Calculated properties

HSE06 ΔSCF on r²SCAN geometries gives a Zn atom (neighbours O at 1.93, 1.94 and 1.99 Å; H at 1.72 Å; nearest metal Zn at 2.88 Å; 1.72 Å from the defect) at an O vacancy holding two H (charge 0; as two H on metals; the missing O was bonded to 2 In and 2 Zn; nearest metals Zn at 2.1 Å, In at 2.2 Å, Zn at 2.6 Å, In at 3.2 Å and Ga at 3.4 Å) in amorphous InGaZnO4 of low density (5.24 g/cm³) (remark: not checked against measurements; a learned potential made the glass; includes a lasting rearrangement of the glass) a ΔEB(Zn 2p) with respect to the pristine-film Zn average of -0.12 eV.